DFT results

We ran DFT-PBEsol on a Ba$_4$OP$_2$(110) slab [Cmce] (13.0 Å film) and found that its electron affinity is 1.46 eV. We ran TASK on the (100) surface of YCuO3 [Pnma] (12.4 Å film) and found that its electron affinity is 5.25 eV. We ran r²SCAN+D3(BJ) on a 2D sheet of BrH$_3$O [R3m] (2 layers) (remark: doubtful) and found that its electron affinity is 2.66 eV. We ran DFT (LDA) on a 2D sheet of IScTe [Pmmn] (2 layers) and found that its electron affinity is 4.72 eV. When a 2D sheet of Cl$_2$MnO$_2$Sn$_2$ [C2/m] (2 layers) is calculated with DFT (LDA) (remark: not the ground state), the electron affinity is 4.18 eV. We ran r²SCAN+rVV10 on a 2D sheet of Ge$_4$SSe$_3$ [Cmc2$_1$] (2 layers) (remark: doubtful) and found that its electron affinity is 3.57 eV. We ran DFT-PBEsol on the (100) surface of BiSO [I4/mmm] (3.9 Å film) and found that its electron affinity is 3.59 eV. We ran DFT-r2SCAN on an AgCs$_2$I$_6$La(10$\bar{1}$0) slab [P$\bar{3}$m1] (21.7 Å film) and found that its electron affinity is 2.39 eV. When a 2D sheet of BrIn$_4$S$_5$ (close pair) is calculated with TM (remark: doubtful), the electron affinity is 4.33 eV. When a Ba$_2$Li$_3$N$_4$Ta(001) slab [C2/c] (14.4 Å film) is calculated with BEEF-vdW, the electron affinity is 2.00 eV. When a Br$_5$Cs$_2$MoO(100) slab [I4mm] (7.5 Å film) is calculated with DFT-r2SCAN, the electron affinity is 4.45 eV. When a Pb$_5$SSe$_2$Te$_2$(010) slab [C2/m] (8.8 Å film) is calculated with revTPSS, the electron affinity is 3.53 eV.